RuTiSr3O7 (I4mm, tetragonal), neutral vacancy on the oxygen sublattice (V_O) (next to 2 Ru), 48-atom cell / HSE06 (remark: doubtful: the cells may differ in a second way, such as a distortion that only some of them made, so their differences needn't come from the stated change) / N(E) within ~0.4 eV of E_F 0.014 states/eV per atom
WHfSi (Pnma, orthorhombic), substitutional scandium impurity at the hafnium site (Sc_Hf), 1 in 8 / PBEsol / substitutional energy 0.0 eV
AlGa3BAs5 (Cm, monoclinic) / WC (remark: doubtful: it includes the strain energy of another functional's geometry) / formation energy per atom -0.2 eV/atom
ordered InCl0.25I0.75 (Cmmm, orthorhombic), neutral vacancy on the chlorine sublattice (V_Cl), 32-atom cell, from the pure elements / HSE06 (remark: doubtful: it includes the strain energy of another functional's geometry) / formation enthalpy 3.1 eV
ScInGaN3 (C2/m), neutral N vacancy (next to 3 Ga, 1 In and 2 Sc), 24-atom cell / TASK / calculated widest DOS gap near the Fermi level E_F 0.547 eV / calculated energy gap between occupied and unoccupied states 0.000 eV
Pt2Au2Cu3 (P-1), (100) surface, 8.1 Å film / HSE06 / work function φ 4.9 eV
Co3Ru3Ta2 (P-4m2, tetragonal), substitutional niobium impurity at the tantalum site (Nb_Ta) (next to 8 Co and 4 Ru), 1 in 8 / PBEsol / N(E) within ~0.4 eV of E_F 1.103 states/eV per atom
HfZr3S6Se2 (P2/m), V substituting for Zr (site 3 of 3), 1 in 6 / DSH (remark: doubtful: the moment doesn't fit the electron count, so bands are partly filled on this k-mesh) / calculated widest DOS gap near the Fermi level E_F 0.879 eV / calculated energy gap between occupied and unoccupied states 0.000 eV / total magnetic moment per cell 2 μB / maximum local spin moment 1.839 μB
SrPd2Sb2 (P4/nmm), (100) surface, 11.6 Å film / HSE06 / N(E) within ~0.2 eV of E_F 0.366 states/eV per atom
antiperovskite Sr3GeO (Pnma, orthorhombic), (001) surface plane, 7.1 Å film / MACE-MPA-0 (machine-learned potential) (remark: doubtful: the cell's symmetry or starting geometry may have kept it from a lower structure) / γ_surf 0.5 J m-2
Sn2MgAs2, (11-20) film, about 8 Å thick (on the ordered crystal's own axes), with Ge for the outermost Sn / PBEsol / mean nearest-neighbor separation 2.592 Å / thickness between the outermost atoms 6.176 Å / nearest-neighbor distance between a substituted site and the rest of the film 2.523 Å
Mg2HgSe3 (Cc) / mBJ (remark: doubtful) / direction-averaged hole mass m_h (harmonic mean) 0.691 m_0
CaLa2CBi (P4/mmm, tetragonal), neutral vacancy on the bismuth sublattice (V_Bi), 30-atom cell, from the pure elements / r2SCAN+SOC (remark: doubtful: it includes the strain energy of another functional's geometry) / formation enthalpy 4.2 eV
NiPt4Co2Fe3 (Pmm2, orthorhombic), substitutional gold impurity at the platinum site (Au_Pt) (next to 8 Fe, 1 Ni and 3 Pt), 1 in 16 / PBEsol / lattice parameter along the a axis 2.648 Å / cell parameter along the b axis 3.671 Å / c lattice constant 13.17 Å / average distance from the dopant site to its 12 nearest neighbors 2.663 Å / volume change per atom 0.327 %
Al4Cu4Mo3 (Cm, monoclinic), neutral vacancy on the copper sublattice (V_Cu) (site 1 of 4), 33-atom cell / HSE06 / N(E) within ~0.4 eV of E_F 0.358 states/eV per atom
MoZrHf (I4mm, tetragonal) / HSEsol / N(E) within ~0.2 eV of E_F 1.136 states/eV per atom / average band velocity magnitude at E_F 3.691 10⁵ m/s
Zn2SrK2S4 (C2/m, monoclinic) / r2SCAN+D3(BJ)-ATM / direction-averaged hole mass m_h (harmonic mean) 0.927 m_0
WSeTe (C2/m, monoclinic), sheet, 1 layer / MACE-MPA-0 (machine-learned potential) (remark: doubtful: it includes the strain energy of another functional's geometry) / formation energy per atom -0.3 eV/atom
ordered InSe0.5S0.5 (Pmn21, orthorhombic) / HSE06 / lattice parameter along the a axis 4.041 Å / cell parameter along the b axis 10.74 Å / c lattice constant 4.966 Å / crystallographic density D_x 5.248 g/cc / mean nearest-neighbor separation 2.577 Å / minimum interatomic distance 2.518 Å
SrIrCoB2 (I-4m2), (100) surface, 3.7 Å film / HSE12s (remark: doubtful) / work function φ 4.6 eV
Pt2ScGe (Cmcm, orthorhombic) / HSE06 / calculated bandgap energy 0.0 eV
ordered CdSe0.125Te0.875 (R3m, rhombohedral) / PET-OMat-S (machine-learned potential) / single-crystal elastic constant C44 11.43 GPa / ν_H 0.336
Al6Cu2Ru (P-3m1, trigonal) / PET-MAD-S 1.6 (machine-learned potential) / average volume per atom 16 Å3/atom
lanthanum disulfide (LaS2) (Pnma, orthorhombic), substitutional oxygen impurity at the sulfur site (O_S) (site 2 of 3), 1 in 32 / HSE06 / calculated widest DOS gap near the Fermi level E_F 1.286 eV / calculated energy gap between occupied and unoccupied states 1.286 eV
MnCo (Pmma), (100) surface, 9.7 Å film / r2SCAN / γ_surf 3.2 J m-2
SnBi4S7 (Cm) / PBEsol / mean Bi–neighbor distance (6 nearest neighbors) 2.838 Å
Hf2V3Fe (R-3m) / vdW-DF-cx / N(E) within ~0.4 eV of E_F 1.022 states/eV per atom
Cr2MgTe4 (Fd-3m, cubic), neutral magnesium antisite on the chromium site (Mg_Cr), 28-atom cell / HSE06 (remark: doubtful: the moment doesn't fit the electron count, so bands are partly filled on this k-mesh) / calculated widest DOS gap near the Fermi level E_F 0.490 eV / calculated energy gap between occupied and unoccupied states 0.000 eV / total magnetic moment per cell 20.5 μB / maximum local spin moment 3.354 μB
Pd3RhSc4 (P4/mmm, tetragonal), (110) surface plane, 11.3 Å film / r2SCAN / mean nearest-neighbor separation 2.745 Å / z_max − z_min of the slab's atomic positions 9.291 Å / minimum interatomic distance 2.590 Å
Pb3SSe2 (P-1, triclinic), neutral vacancy on the lead sublattice (V_Pb) (site 3 of 4), 24-atom cell / r2SCAN / mean outward NN displacement Δr around the defect 0.066 Å / maximum host-atom displacement 0.203 Å
Cu2AgY3 (P4/mmm, tetragonal), (110) surface plane, 4.9 Å film / PBEsol / N(E) within ~0.2 eV of E_F 1.111 states/eV per atom
RhMg2 (P-62m, hexagonal), (10-10) surface plane, 6.5 Å film / HSE06 (remark: doubtful: it includes the strain energy of another functional's geometry) / γ_surf 1.3 J m-2